Computed values

Compound  Symmetry  System  Functional  Result
C₆NbTa₂W₃  Cm, no. 8  Hf_W (site 2 of 3), 1 out of 6  DFT-PBEsol  density of electronic states g(E) within roughly 0.4 eV on either side of the Fermi level 0.548 states/eV per atom
CCl₈Sc₅  C2/m, no. 12  S_Cl (site 2 of 4), 1 out of 16  PET-OMAD-S (machine-learned potential)  substitutional energy 0.50 eV
SrTaNO2  I4cm  -  DFT-PBEsol  single-crystal elastic constant C33 217.3 GPa; single-crystal elastic constant C44 109.6 GPa; highest phonon frequency at q = 0 for the cell used in the calculation 914.6 cm⁻¹; ν (Hill average) 0.224; aggregate compressional wave velocity V_P 6.056 km/s; transverse elastic wave velocity in the polycrystal 3.613 km/s
ordered Mg₀.₄Cd₀.₆S₀.₂Se₀.₈  Imm2, no. 44  Cl_Se (next to 1 Cd and 3 Mg), 1 out of 12  hybrid DFT (HSE06)  calculated maximum gap around the Fermi energy 1.993 eV; calculated electronic gap between occupied and empty levels 0.000 eV